Simulation summary

crystal & space group & functional & bulk modulus [GPa] \\
\hline
CaPb & P4/mmm & r2SCAN & 39 \\